Calculated properties

hybrid DFT (HSE06) predicts that rutile HfO2 [P42/mnm] has a calculated smallest direct gap of 5.632 eV. In experiments on HfO2 (phase not stated), the smallest direct gap is 5.9 eV.
MACE-MPA-0 (machine-learned potential) predicts that SeTeZn2 [P2] has a frequency of the lowest Γ-point optical mode (negative values denote imaginary frequencies) of 49.77 cm⁻¹.
DFT (LDA) gives N7Ti6Zr [R-3m] (at 20 gigapascals) an average DOS within approximately ±0.4 eV of the Fermi level of 0.381 states/eV per atom.
vdW-DF-C09 predicts that Ti3TaAl8 [Imm2] (+1% biaxial strain in the (010) plane) has a calculated energy band gap of 0.00 eV.
DFT-PBEsol gives zirconium nickel stannide half-Heusler (-1% equibiaxial strain in (001)) a frequency of the lowest Γ-point optical mode (negative values denote imaginary frequencies) of 195.7 cm⁻¹.
DFT (LDA) predicts that Co3Nb [Pm-3m] (at the lattice parameters of NbRu3) has an average DOS within approximately ±0.2 eV of the Fermi level of 1.111 states/eV per atom, a Fermi-surface average of vF of 2.005 10⁵ m/s, a spin polarization P close to the Fermi level of -83.02 % and a maximum atom-resolved spin moment of 0.781 μ_B.
DFT (r2SCAN) gives orthorhombic-I zirconium(IV) oxide [Pbca] (remark: doubtful: it includes the strain energy of another functional's geometry) a formation energy of -3.78 eV atom⁻¹. In the lab, ZrO2 (baddeleyite, P21/c) shows a formation enthalpy of -1100.6 kJ/mol.
DFT-PBEsol gives N3Nb2V [P-6m2] a crystal density of 7.772 g/cm^3, an average nearest-neighbor distance ⟨dNN⟩ of 2.149 angstrom, a lattice parameter a of 2.873 angstrom, a length of lattice vector c of 8.334 angstrom and an average Nb-site bond length (6 nearest neighbors) of 2.194 angstrom.
DFT-PBE predicts that BiPPb2S6 [C2/m] has a lattice parameter a of 11.48 angstrom, a b lattice parameter of 6.842 angstrom, a length of lattice vector c of 7.072 angstrom, a crystal density of 5.936 g/cm^3, an average nearest-neighbor distance ⟨dNN⟩ of 2.472 angstrom and a β (conventional cell) of 121.5 °.
DFT (r2SCAN) predicts that Fe2O6ScV [Cmc2_1] has a maximum atom-resolved spin moment of 3.640 μ_B.
DFT-PBE gives AsGa3P2 [P3m1] a θD from elastic constants of 387.5 K.
DFT (LDA) predicts that AlBe [R-3m] has a crystal density of 2.396 g/cm^3, an average nearest-neighbor distance ⟨dNN⟩ of 2.481 angstrom, a lattice parameter a of 2.747 angstrom, a length of lattice vector c of 11.45 angstrom and a shortest interatomic distance involving Al of 2.481 angstrom.
DFT (LDA) gives SeTeZr [P-6m2] (uniaxial strain ε = +1% along [11-20]) a volume per atom of 26.4 Å³ per atom.
DFT (LDA) predicts that CaCl2H2Na2 [P4/mmm] has a mh* (harmonic average over directions) of 0.967 m_0.
PET-OMat-S (machine-learned potential) predicts that NbO6Pb2Ti [P4/mmm] (+3.6% equibiaxial strain in (110)) has a volume per atom of 13.8 Å³ per atom.
DFT-PBE gives AlGaBi2 [P-4m2] (remark: doubtful) a Fermi-surface average of vF of 6.178 10⁵ m/s.